Simulation summary

HSE gives a nanosheet of GeSb2Te4 (space group #160) (1L) (remark: doubtful) an ionization energy of 5.4 eV. PW91 predicts that the (100) facet of Ga2Al3Sb5 (space group #5) (d_slab = 9.7 Å) has an ionization energy of 4.5 eV. GGA-PBEsol gives the (010) facet of SnSiO4 (space group #65) (d_slab = 9.8 Å) an ionization energy of 7.1 eV. HSE06@PBE gives the (001) facet of AgTaS3 (space group #62) (d_slab = 18.4 Å) an ionization energy of 6.3 eV. r2SCAN+D3(BJ) predicts that the (100) facet of Sr2HfSnO6 (space group #87) (d_slab = 5.6 Å) has an ionization energy of 5.6 eV. r²SCAN predicts that the (11-20) facet of Si2GeSn (space group #156) (6.2 Å layer with hydrogen surface passivation) has an ionization energy of 5.2 eV. GGA-PBEsol predicts that a film with its surfaces parallel to the (0001) planes of Ba3GaN3 (~8 Å thick, indexed on the ordered crystal's axes, outermost Ga replaced by Al) has an ionization energy of 2.9 eV. GGA-PBEsol predicts that the (11-20) surface of Pb2SeTe (space group R-3m) (8.9 Å film) has an ionization energy of 4.8 eV. GGA-PBE predicts that the (11-20) facet of Al5PAs3Sb (space group #160) (d_slab = 6.1 Å) has an ionization energy of 5.1 eV. RPBE gives the (0001) facet of epsilon-In2S3 (d_slab = 5.9 Å) an ionization energy of 5.8 eV. PBE+D3(BJ) gives a nanosheet of monoclinic InSe (3-layer) an ionization energy of 5.5 eV. PBE+D3 gives the (100) facet of Ga2AlPAs2 (space group #119) (d_slab = 7.9 Å) an ionization energy of 5.2 eV. Experiment gives AgBr (Fm-3m) an ionisation energy of 6 eV (photoemission threshold). PBE+D3(BJ) gives the (001) facet of rock-salt AgBr (space group #225) (d_slab = 14.6 Å) an ionization energy of 5.3 eV. HSE06@PBE gives the (110) surface of C (space group Fd-3m) (13.8 Å film, hydrogen-capped) an ionization energy of 3.5 eV. PBE+D3 gives the (11-20) facet of Cs3HBr2 (space group #187) (d_slab = 4.9 Å) an ionization energy of 3.6 eV. DFT-LDA gives a nanosheet of 1T-HfSe2 (space group #164) (4-layer) an ionization energy of 5.5 eV. GGA-PBEsol gives the (100) surface of Cd4HgTe5 (space group I-4) (10.3 Å film) an ionization energy of 5.2 eV. DFT-LDA predicts that a nanosheet of Ga2TeSe (space group #8) (1L) (remark: doubtful) has an ionization energy of 5.0 eV. r²SCAN predicts that a nanosheet of r-BN (space group #160) (2-layer) (remark: doubtful) has an ionization energy of 6.1 eV. DFT-LDA gives the (11-20) surface of Cd2SeTe (space group P3m1) (6.6 Å film) an ionization energy of 5.8 eV. r²SCAN predicts that a nanosheet of Sb2S3 (space group #166) (2-layer) has an ionization energy of 5.7 eV. GGA-PBE gives the (100) facet of BaHfTe3 (space group #62) (d_slab = 4.0 Å) an ionization energy of 4.4 eV. HSE06@PBE gives a nanosheet of Ga2SeS (remark: doubtful) an ionization energy of 6.4 eV. GGA-PBE gives the (010) facet of Ga3AlAs4 (space group #8) (d_slab = 5.9 Å) an ionization energy of 5.3 eV.